DFT results

CsZn₂AlTe₄ (space group P2/c, monoclinic)
functional: HSEsol
calculated energy gap including spin-orbit interaction: 2.69 eV
decomposition energy (negative if stable): 46 meV atom⁻¹

Li$_{15}$Cu$_{9}$Ti$_{8}$Ge$_{4}$O$_{36}$ (space group P$\bar{1}$)
functional: r2SCAN+U
calculated energy gap including spin-orbit interaction: 2.17 eV

Cs$_{4}$KBaNi$_{6}$O$_{12}$ (space group P$\bar{1}$)
functional: r2SCANh
calculated energy gap including spin-orbit interaction: 1.77 eV
mass per unit volume: 5.08 g/cm^3
decomposition energy (negative if stable): 51 meV atom⁻¹

GeO2 (space group I41/amd), temperature: 300, bands: hse06, carriers: electrons, doping: 19
functional: derived from HSE06 and from r2SCAN's bands fitted to HSE06's (with spin-orbit coupling)
calculated energy gap including spin-orbit interaction: 4.48 eV
lab value: GeO2 (rutile, P42/mnm): band gap = 4.68 eV